Compound	System	Functional	Remark	Result
hydroxylated α-cristobalite SiO₂(101) surface with a single-silanol density of 4.9 OH/nm²	etch step (*O)3Si(CH3) + O(g) → (*O)3Si(CH2•) + OH(g) (O• taking H), 1.63 nm² supercell	RPBE//r2SCAN+rVV10	r2SCAN+rVV10 missed its lab check on barriers; its electronic state is in doubt; semilocal DFT tends to lower or remove radicals' barriers	reverse barrier (from the adsorbed products) 0.35 eV; overall barrier (largest rise from any state to a later one, desorption included) 0.23 eV
a C dangling bond (backed by three Si) near the interface of Al2O3 on 4H-SiC(0001)	0.9 Å into the 4H-SiC from interface 2, the C face, (000-1), of 4H-SiC against Al2O3, total charge +1, reaction: among the atoms of C-H + H in a bond of the channel, a step that breaks C-Si, C-H and Al-H and forms C-H and C-Al	r²SCAN	one path at one site in one model; a more direct path may be much lower; the products have a lower arrangement; the same calculation in HSE06 missed its lab check	reverse barrier 0.53 eV
AlN(0001), with OH on three in four of the top Al atoms and H2O on the rest	etch step *Al + *OH + HBr(g) → *Al-Br + H2O(g) (HBr turning OH into H2O), 1.00 nm² cell	RPBE//r2SCAN+rVV10	not checked against measurements; a higher saddle may lie on the way; other bonds change too; the polar slab has an unscreened field; the saddle covers only a later part of the step; the saddle covers only part of the step; the saddle may be that of another motion; the surface is metastable, as it has a lower form	reverse barrier (from the adsorbed products) -0.32 eV
Si₄O₅N₂/Si(001)	Si dangling bond (backed by three Si, a centre of the Pb family) near the interface, 0.9 Å into the Si from interface 1, total charge +1, reaction: Si-H → bare Si + H in a nearby bond	HISS	one path at one site in one model; the products have a lower arrangement; the same calculation in HSE06 missed its lab check	reverse barrier 0.54 eV
SiO₂ on Si₀.₇₅Ge₀.₂₅(001) with the in-plane lattice parameter of the Si₀.₇₅Ge₀.₂₅ fixed to that of Si	Si dangling bond (backed by two Si and one Ge, a model of the Pb1 centre) near the interface, 1.0 Å into the Si0.75Ge0.25 from interface 1, total charge +1, reaction: Si-H + H in a bond of the channel → bare Si + H2	HISS	one path at one site in one model; the H2 is bound to the site; the same calculation in HSE06 missed its lab check	reverse barrier 0.56 eV
bare W(110) facet	reaction MoCl4* → MoCl3* + Cl* (further dissociation; following MoCl5 → MoCl4* + Cl*; the grafted Mo is bonded to four W of the surface), 1.13 nm² supercell	RPBE//r2SCAN+rVV10	not checked against measurements; a structure isn't fully relaxed	reverse barrier -0.01 eV
Si(111) with every top Si atom bearing a single H	etch step (*Si)GeI3 + H(g) → *Si• + GeHI3(g) (H• breaking the last Ge-Si back bond, from the Ge side), 1.15 nm² supercell	HSE06-D3(BJ)//r2SCAN+rVV10 with a CCSD(T) cluster correction	this method missed its lab check on barriers; its electronic state is in doubt; semilocal DFT tends to lower or remove radicals' barriers	reverse barrier (from the adsorbed products) 1.19 eV; overall barrier (largest rise from any state to a later one, desorption included) 0.61 eV
m-WO₃(001) (clean)	reaction SiMe3(NMe2) → SiMe3* + NMe2* (dissociative adsorption), 1.08 nm² supercell	HSE06-D3(BJ)//r2SCAN+rVV10	r2SCAN+rVV10 missed its lab check on barriers; a structure isn't fully relaxed; the path was followed in a higher electronic state	reverse barrier 1.60 eV
V_O near the a-HfO₂/a-InGaZn₄O₇ interface	0.8 Å into the amorphous HfO2 from interface 2, total charge 0, reaction: the O vacancy + H2 → 2 H on its cations	r²SCAN	one path at one site in one model; not checked against measurements	reverse barrier 0.91 eV
α-AlF₃(011̄2) with an added AlF₃ monomer	ligand transfer F* + SiCl4 → Cl* + SiFCl3, which hands Cl to the added Al atom (originally bonded to 5 F; already with 2 Cl in place of as many F), 1.92 nm² supercell	RPBE//r2SCAN+rVV10	r2SCAN+rVV10 missed its lab check on barriers; a higher saddle may lie on the way; other bonds change too; the barrier may be largely the molecule's release from another site	reverse barrier (from the adsorbed products) 0.94 eV
an N dangling bond (backed by three Ga) near the interface of Al2O3 on GaN(0001)	1.0 Å into the GaN from interface 2, the N face, (000-1), of GaN against Al2O3, total charge 0, reaction: N• + H2 → N-H + H	HSE06	one path at one site in one model; not checked against measurements	reverse barrier 0.55 eV
ordinary oxygen site in the vicinity of the interface of amorphous SiO₂ on amorphous InGaZnO₄	6.3 Å into the amorphous InGaZnO4 from interface 2, total charge +1, reaction: O-H → H on another O, sought towards the channel's middle	r²SCAN	one path at one site in one model; the end is hardly a minimum; not checked against measurements	reverse barrier 0.03 eV; reaction energy (final less initial state) 0.09 eV